Calculations on the band of the antisymmetric Ir-C stretch of CH bonded to two C and Ir (mixed with the skeletal bend at CH bonded to two C and Ir; one mode per cell) at the reacting site after the step O-H* + Ir(MeCp)(chd) → O-Ir(chd)* + MeCpH (chd = 1,3-cyclohexadiene) on α-cristobalite SiO2(101) with a single-silanol density of 4.9 nm⁻² (in-plane cell area of 1.6 nm²) with r2SCAN+rVV10 (remark: such values missed their lab check in r2SCAN+rVV10; the product may have lower forms) yield a harmonic vibrational frequency of 470 cm-1 and a harmonic frequency of the deuterated isotopologue (D replacing H) of 440 cm-1.
Calculations on the band of the symmetric N-H stretch of NH2 bonded to Hf (one mode per cell) at the reacting site before the step N-HfCl2(NH2)* + NH3 → N-HfCl(NH2)2* + HCl (earlier: HfCl4 binds at N-H and loses Cl as HCl, then NH3 replaces the grafted group's Cl with NH2, releasing HCl) on β-phase Si3N4 (0001) surface with areal densities of 6.0 NH2/nm² and 6.0 NH/nm² (in-plane cell area of 1.5 nm²) with DFT-PBEsol (remark: such values missed their lab check in r2SCAN+rVV10) yield a harmonic vibrational frequency of 3358 cm-1.